Calculated properties

r2SCAN+rVV10 run on bare W(110), reaction Ru(C6H6)(chd) → C12H13Ru* + H* (by C-H scission; Ru(C6H6)(chd) = (benzene)(1,3-cyclohexadiene)ruthenium), 1.13 nm² cell (remark: this method missed its lab check on barriers; crowded by its periodic images; the adsorbed molecule has a nearly broken bond) finished: surface reaction barrier starting from the adsorbed state = 1.16 eV
HSE06-D3(BJ)//r2SCAN+rVV10 run on clean Si(001)-2×1 with a single Sb atom at the nearest non-bonded equivalent surface site, reaction GeH4(g) → GeH3* + H* (dissociative adsorption) at the two atoms of one dimer (bare Si and bare Si), surface supercell of 2.36 nm² (remark: r2SCAN+rVV10 missed its lab check on barriers) finished: barrier height referenced to the adsorbed state = 0.33 eV, relative energy of the transition state (zero = separated reactants) = -0.18 eV, reverse activation energy = 2.34 eV
r2SCAN+rVV10 run on clean (100)-oriented TiN surface, reaction [C4H7O]* + Mo(cht)(CO)3 → [C4H7O]Mo(cht)(CO)2* + CO (Mo(cht)(CO)3 = tricarbonyl(cycloheptatriene)molybdenum) at a full inhibitor layer of butanal (bound by butanal → C4H7O* + ½ H2; 5.6 per nm²), supercell area of 1.78 nm² (remark: not checked against measurements; a spectator ligand has slipped on or left its metal; its electronic state is in doubt) finished: surface reaction barrier starting from the adsorbed state = 3.01 eV
rev-vdW-DF2//r2SCAN+rVV10 run on clean (110) surface of molybdenum, reaction Mo(PhEt)2 → C16H19Mo* + H* (by C-H scission; Mo(PhEt)2 = bis(ethylbenzene)molybdenum) at a full inhibitor layer of butanethiol (bound by BuSH → C4H9S* + ½ H2; 5.9 per nm²), less one molecule per cell,, supercell area of 1.54 nm² (remark: not checked against measurements; an unconfirmed saddle) finished: surface reaction barrier starting from the adsorbed state = 1.99 eV
r2SCAN+rVV10 run on bare Cu(111), reaction SiMe3(NEt2) → SiMe3* + NEt2* (SiMe3(NEt2) = (diethylamino)trimethylsilane), 0.88 nm² cell (remark: this method missed its lab check on barriers; crowded by its periodic images) finished: surface reaction barrier starting from the adsorbed state = 1.91 eV, ΔE_TS (vs. separated reactants) = 1.01 eV
rev-vdW-DF2//r2SCAN+rVV10 run on β2 phase of the otherwise clean GaAs(001)-(2×4) surface, reaction AsH3(g) + CH3* → AsH2* + CH4(g) (exchange with a surface group; the molecule's H atom bonds to the surface group's C atom, and the rest of the molecule stays on the surface) at a surface Ga atom at the trench's edge, neighbouring As capped by H, 2.55 nm² simulation cell (remark: not checked against measurements) finished: barrier height referenced to the adsorbed state = 1.31 eV, relative energy of the transition state (zero = separated reactants) = 0.83 eV, reverse activation energy from the adsorbed products = 1.34 eV
r2SCAN+rVV10 run on methyl-functionalized amorphous SiO2 (model of SiOCH) with 2.8 Si-CH3/nm² and 1.4 OH/nm², reaction C4H10O3P* + H* → BuPO3H2 at a full inhibitor layer of butylphosphonic acid (bound by BuPO3H2 + OH* → PC4H10O3* + H2O; 0.7 per nm²), supercell area of 1.45 nm² (remark: this method missed its lab check on layers' densities and losses; a lower path may exist; one patch of a glass that a learned potential made; the products lie above the transition state; the saddle may be that of another motion; the slab may have a lower form) finished: barrier height = 1.35 eV
HSE06-D3(BJ)//r2SCAN+rVV10 run on a-WO3 surface (4.1 OH nm⁻²) representing the native oxide of tungsten, reaction Ru(PhEt)(Et-chd) → Ru(PhEt)* + Et-chd (Ru(PhEt)(Et-chd) = (1-ethyl-1,4-cyclohexadiene)(ethylbenzene)ruthenium), supercell area of 1.46 nm² (remark: r2SCAN+rVV10 missed its lab check on barriers; a lower path may exist; an electron probably moves on adsorption; crowded by its periodic images; from a constrained structure, not a true saddle; its electronic state is in doubt; may be too low, as electrons probably enter the slab's coarsely sampled conduction band; one patch of a glass that a learned potential made; the adsorbed molecule is an ion) finished: surface reaction barrier starting from the adsorbed state = 1.25 eV
rev-vdW-DF2//r2SCAN+rVV10 run on Si(100)-(2×1) passivated with one H per dimer atom (two per dimer), etch step (*Si)2Si(OH)2 + H2O(g) + H2O(g) → (*Si)Si(OH)3 + *SiH + H2O(g) (H2O breaking the Si-Si back bond, with a second H2O as the proton's relay; once the site has reacted with 1 H2O), cell area 1.18 nm² (remark: r2SCAN+rVV10 missed its lab check on barriers) finished: E(TS) − E(adsorbed state) = 1.48 eV, apparent activation barrier relative to the separated reactants = 0.48 eV, reverse activation energy from the adsorbed products = 1.46 eV
r2SCAN+rVV10 run on Si(001)-(2×1), bare except at the reaction site, reaction Br* + H* → HBr(g) (recombinative desorption) at facing atoms of two dimer rows (Ge-Br and Ge-H), surface supercell of 2.36 nm² (remark: this method missed its lab check on barriers; a bare dimer is flat rather than buckled in some state; a state with two lone dangling bonds may have a lower, spin-polarized form; no saddle was found) finished: forward activation energy = 2.00 eV
PBE0-D3(BJ) on r2SCAN+rVV10 geometries run on amorphous phase of Hf2Si2O5N2, reaction Si-N + HF → Si-F + H-N of one molecule with one Si-N bond, one typical site, r(Si–N) = 1.7 Å, CN of attacked Si = 2 O + 2 N, CN of leaving N = 3 Si, θ(Si–N–Si) = 122°, 123° from the reacting bond (remark: barely checked against measurements; a learned potential made the glass; other bonds change too; probably about 0.2 eV too low, to judge by coupled cluster on molecules; the search is unsure in glasses with a metal; includes the molecule's move from another atom, where it may react more easily; the attacked bond doesn't fully break; a higher saddle may lie on the way) finished: activation energy E_a from the lowest-energy pre-reaction state at the bond = 1.75 eV
HSE06-D3(BJ)//r2SCAN+rVV10 run on non-crystalline TiO2 with 4.1 OH nm⁻², on which O-H* + MoOF4 → O-MoOF3* + HF has taken place, reaction MoOF3* + H2 → MoHF3(OH)*, supercell area of 1.46 nm² (remark: not checked against measurements; one patch of a glass that a learned potential made; the reference surface relaxed to a lower form) finished: surface reaction barrier starting from the adsorbed state = 1.79 eV, ΔE_TS (vs. separated reactants) = 1.64 eV, ΔE_r for forming the adsorbed products from the non-interacting reactants = 0.82 eV
r2SCAN+rVV10 run on m-HfO2(-111) with surface hydroxyls present as bridging OH (2.3 nm⁻²) and terminal OH (2.3 nm⁻²), reaction aniline → NHPh* + H* (by N-H scission), supercell area of 1.31 nm² (remark: this method missed its lab check on barriers; the adsorbed and transition states count from slightly different forms of the surface; the reference surface relaxed to a lower form; the surface rearranged as it relaxed) finished: surface reaction barrier starting from the adsorbed state = 0.93 eV
rev-vdW-DF2 on r2SCAN+rVV10 geometries run on amorphous phase of CaMgSi2O6, reaction Si-O + H2O → Si-OH + H-O of one molecule with one Si-O bond, for cleavage of one 1.7 Å bond selected for a low transition-state energy, where the attacked Si has 5 O neighbors and the departing O has 2 Si neighbors, with an Si–O–Si angle of 126° (remark: barely checked against measurements; a learned potential made the glass; other bonds change too; probably about 0.2 eV too low, to judge by coupled cluster on molecules; the search is unsure in glasses with a metal; includes the molecule's move from another atom, where it may react more easily) finished: activation energy E_a from the lowest-energy pre-reaction state at the bond = 0.31 eV
RPBE//r2SCAN+rVV10 run on GaN(0001)-(2×2) with N_ad atoms on an otherwise H-covered surface, reaction NH2* + H* → NH3(g) (recombinative desorption) at an adatom and the nearest rest atom (N-H and Ga-NH2), surface supercell of 1.05 nm² (remark: r2SCAN+rVV10 missed its lab check on barriers) finished: forward activation energy = 1.71 eV, reverse activation energy from the adsorbed products = 0.22 eV, overall reaction barrier, maximum energy rise from any state to a subsequent state, including product desorption = 2.40 eV
optB88-vdW//r2SCAN+rVV10 run on clean (10-10) surface of ruthenium, reaction SiMe3(NMe2) → C5H14NSi* + H* (by C-H scission; SiMe3(NMe2) = (dimethylamino)trimethylsilane), supercell area of 0.92 nm² (remark: r2SCAN+rVV10 missed its lab check on barriers; its electronic state is in doubt; r2SCAN+rVV10's magnetism here may be an artefact) finished: surface reaction barrier starting from the adsorbed state = 0.40 eV, ΔE_TS (vs. separated reactants) = -1.23 eV
ωB97M-V//r2SCAN+rVV10 run on β-ZrF4(100) carrying one extra ZrF4 formula unit, ligand transfer F* + SiHCl(CH3)2 → Cl* + SiHF(CH3)2, which hands Cl to the added Zr atom (originally bonded to 6 F), cell area 1.54 nm² (remark: r2SCAN+rVV10 missed its lab check on barriers; a lower path may exist) finished: E(TS) − E(adsorbed state) = 0.66 eV, apparent activation barrier relative to the separated reactants = -0.02 eV, reverse activation energy from the adsorbed products = 0.90 eV, overall activation energy with desorption included, taken as the largest climb from any state to a later one = 0.83 eV
rev-vdW-DF2//r2SCAN+rVV10 run on amorphous Al2O3 film surface with an areal OH density of 7.2/nm², reaction Zr(NMe2)4 → Zr(NMe2)3* + NMe2* (Zr(NMe2)4 = tetrakis(dimethylamido)zirconium), supercell area of 1.11 nm² (remark: r2SCAN+rVV10 missed its lab check on barriers; crowded by its periodic images; includes a surface proton's move; one patch of a glass that a learned potential made; other bonds change too; the saddle may be that of another motion; the slab has a lower form) finished: surface reaction barrier starting from the adsorbed state = 1.00 eV
rev-vdW-DF2//r2SCAN+rVV10 run on clean adatom-covered Ge(111)-(2×2) surface, reaction SiH2Cl2(g) → SiH2Cl* + Cl* (dissociative adsorption; SiH2Cl goes to the Ge rest atom and Cl to the Ge adatom) at an adatom and the nearest rest atom (bare Ge and bare Ge), surface supercell of 1.66 nm² (remark: r2SCAN+rVV10 missed its lab check on barriers) finished: barrier height referenced to the adsorbed state = 0.53 eV, relative energy of the transition state (zero = separated reactants) = 0.17 eV, reverse activation energy = 0.94 eV, overall reaction barrier, maximum energy rise from any state to a subsequent state = 0.53 eV
HSE06-D3(BJ)//r2SCAN+rVV10 run on otherwise clean Si(001)-2×1 with one P atom at the nearest like top-layer site not bonded to the site, reaction BH2* → BH* + H* (decomposition of an adsorbed fragment; the group's H moves to a surface Si atom that is three or more bonds from its site, and its B atom bonds to a surface Si atom that is two bonds from its site) at the two atoms of one dimer (Si-BH2 and Si-H), surface supercell of 2.36 nm² (remark: r2SCAN+rVV10 missed its lab check on barriers; a bare dimer is flat rather than buckled in some state; its electronic state is in doubt; the surface rearranged as it relaxed) finished: forward activation energy = 1.90 eV, reverse activation energy = 2.31 eV
optB88-vdW//r2SCAN+rVV10 run on hydroxyl-covered wurtzite ZnO(0001) (bridging OH coverage 5.6 nm⁻²), reaction aniline → NHPh* + H* (by N-H scission), supercell area of 1.08 nm² (remark: r2SCAN+rVV10 missed its lab check on barriers; includes a rearrangement of the surface; the polar slab has an unscreened field) finished: surface reaction barrier starting from the adsorbed state = 0.39 eV
rev-vdW-DF2//r2SCAN+rVV10 run on a-Si3N4 with 4.3 NH2/nm² and 4.3 NH/nm², reaction [C2H3O2]* + Hf(NEtMe)4 → NEtMe* + [C2H3O2]Hf(NEtMe)3 (Hf(NEtMe)4 = tetrakis(ethylmethylamido)hafnium) at a full inhibitor layer of acetic acid (bound by AcOH + NH2* → C2H3O2* + NH3; 4.3 per nm²), less one molecule per cell,, supercell area of 1.16 nm² (remark: not checked against measurements; crowded by its periodic images; from a constrained structure, not a true saddle; its edge-sharing tetrahedra may be unusually reactive; one patch of a glass that a learned potential made; the slab has a lower form) finished: surface reaction barrier starting from the adsorbed state = 2.17 eV
RPBE//r2SCAN+rVV10 run on α-AlF3(01-12) with one added AlF3 unit, ligand transfer F* + SiHCl(CH3)2 → Cl* + SiHF(CH3)2, which hands Cl to the added Al atom (originally bonded to 5 F), 1.92 nm² cell (remark: r2SCAN+rVV10 missed its lab check on barriers) finished: E(TS) − E(adsorbed state) = 1.35 eV, apparent activation barrier relative to the separated reactants = 1.27 eV, reverse activation energy from the adsorbed products = 0.26 eV
r2SCAN+rVV10 run on native copper oxide modeled as Cu2O(100) with 5.6 bridging OH nm⁻², reaction CoCp2 → Co(C5H5)* + C5H5* (CoCp2 = bis(cyclopentadienyl)cobalt), supercell area of 1.43 nm² (remark: this method missed its lab check on barriers; a higher saddle may lie on the way; a lower path may exist; a spin crossing wasn't calculated; its electronic state is in doubt) finished: surface reaction barrier starting from the adsorbed state = 1.88 eV, ΔE_TS (vs. separated reactants) = 1.08 eV